Cu4As6N12O (I-43m, No. 217) by r2SCAN => average volume per atom 12.8 Å³ per atom
FrK2Hg3Sb2 (R-3m) by MS1 (remark: doubtful: it includes the strain energy of another functional's geometry) => formation energy from the elements -0.19 eV atom⁻¹
HfTiW2Si4 (Pmmm) by optB88-vdW => D(E) averaged from about 0.2 eV below to about 0.2 eV above E_F 0.536 states/eV per atom
InTi2Hf2 (Pmmm, No. 47), +2% biaxial strain in the (001) plane, other dimensions held by r2SCAN (remark: doubtful) => strain energy per atom 11.28 meV per atom
Zr4Sr3BaO12 (P-42m, No. 111) by PBEsol => formation energy from the elements -3.41 eV atom⁻¹
Ta2FeKO6 (Fm-3m, No. 225) by r2SCAN (remark: not the ground state; doubtful: the run may have ended in a false, metastable or unconverged electronic or spin state) => formation energy from the elements -2.39 eV atom⁻¹
Co2BaSi (Pmmn, No. 59) by r2SCAN => theoretical density 5.644 g/cm³, mean nearest-neighbour distance 2.529 Å, length of lattice vector a 4.091 Å, cell length b 6.787 Å, cell length c 6.003 Å, average of the 6 shortest interatomic distances from the Co site 2.374 Å
Pt2La3CaSi2 (Pm, No. 6) by r2SCAN => D(E) averaged from about 0.4 eV below to about 0.4 eV above E_F 0.681 states/eV per atom
NbTaN2 (Imm2, No. 44) by HSE06@PBE => computed smallest valence-to-conduction band gap at the same k-point 1.228 eV
MgMnMo2O8 (P2), +1% biaxial strain in the (010) plane by mTASK => largest atomic spin magnetic moment 4.627 μ_B
potassium pentasulfide (C2/m, No. 12) by MACE-MPA-0 (machine-learned potential) => VRH shear modulus G 8.56 GPa, isotropic Young's modulus in the Voigt–Reuss–Hill (VRH) scheme 22.00 GPa, Poisson's ratio (Voigt–Reuss–Hill average) 0.285, polycrystalline P-wave velocity 3.662 km/s, transverse sound velocity v_t of the polycrystalline aggregate 2.007 km/s, Debye temperature from elastic wave velocities 223.1 K
Bi2AsSeCl (I-4m2, No. 119) by r2SCAN => average volume per atom 27.9 Å³ per atom